DFT results

formula & symmetry & system & method & result \\
\hline
Al2Cr3O12 & Pbcn & - & r²SCAN & modulus of elasticity in shear 57 GPa; elastic modulus 137 GPa \\
LuTa4Re3Os2 & P4/mmm & - & r²SCAN & V/N 16.6 Å^3/atom \\
Sc2Se2S & C2/m & - & r²SCAN & K0 55 GPa \\
Ti3NbC4 & Cmmm & - & r²SCAN & E_ads(H) from r2SCAN -0.41 eV \\
LiCa3GaAs2S2 & P2/m & - & r²SCAN & enthalpy of formation -1.61 eV atom⁻¹ \\
Li2CaMo6Se8 (10-1) surface & P1 & - & r²SCAN & surface energy per unit area 0.50 J m-2 \\
Cr2ZrTe4 & Cm & - & r²SCAN+rVV10 & K0 49 GPa \\
Cu2MoO4 & I-4 & element: Cu, temperature: 600, vacancies: 0 & PET-MAD corrected by r²SCAN, by classical dynamics & log₁₀ of the MD-simulated 600 K Cu self-diffusivity D* (defect-free lattice, DFT-corrected machine-learning potential, may be an upper limit) -6.54 cm²/s; log₁₀ Cu-ion conductivity (or upper bound) of the defect-free crystal at 600 K from MD with a DFT-corrected potential -1.67 S/cm; activation energy for Cu diffusion in the perfect crystal from MD with a DFT-corrected potential 0.68 eV \\
BeSO4 & R-3 & - & r²SCAN+rVV10 & magnetic moment per atom 0.00 Bohr magnetons per atom \\
CrZr31O15N33 & P1 & - & r²SCAN & enthalpy of formation -2.30 eV atom⁻¹ \\
ZnGa2GeN4 & I-42m & - & an optimally tuned hybrid (PBE-based, with a spin-orbit correction) & computed smallest vertical gap minus fundamental gap at the optimally tuned hybrid level 0.00 eV \\
CsKYSc8Zr5N16 (001) surface & P2/m & another cut & r²SCAN & surface energy per unit area 1.73 J m-2 \\
CsTa28Nb16Sb8 & P4/mmm & - & r²SCAN & V/N 22.0 Å^3/atom \\
rhombohedral GeSe (01-15) surface & - & - & r²SCAN+rVV10 & surface energy per unit area 0.34 J m-2 \\
Pd9Zn9Si2 & P21/c & - & r²SCAN & mass density 9.15 g cm⁻³; decomposition energy ΔEd (compound minus competing phases) 35 meV/atom; cohesive energy Ec 3.48 eV atom⁻¹; electronic density of states at the Fermi level N(EF) 0.22 per eV per atom \\
Sr2AlV2O9 & P21/m & - & r²SCAN+U & largest atomic magnetic moment 0.69 μ_B; magnetic polarization J 0.00 T; energy of the lowest non-ferromagnetic order relative to the ferromagnetic state -2 meV per magnetic atom \\